{"formula": "CuPb2As3", "sg": "Cc", "case": "+1.5% biaxial strain in the (010) plane", "xc": "PET-MAD-S 1.6 (machine-learned potential)", "wavenumber of the lowest-lying optical phonon at the Brillouin zone centre (negative if imaginary) [cm-1]": 37.04}
{"formula": "MgCdZn3S5", "sg": "R3m", "case": "-2% uniaxial strain along [1-100]", "xc": "r2SCAN meta-GGA", "wavenumber of the lowest-lying optical phonon at the Brillouin zone centre (negative if imaginary) [cm-1]": 34.97}